First-principles data

compound & case & method & remark & k_H/k_D for the reverse reaction at 125 °C & k_H/k_D for the reverse reaction at 400 °C \\
\hline
a regular O atom near the interface of amorphous Al2O3 on amorphous InGa3Zn2O8 & 0.8 Å into the amorphous InGa3Zn2O8 from interface 2, total charge +1, reaction: O-H → H on another O, sought towards the channel's middle & r2SCAN + harmonic transition-state theory & one path at one site in one model; an end point may not be fully relaxed; a higher saddle may be missing; only H's modes are counted; no tunnelling; not checked against measurements & 1.4 & 1.3 \\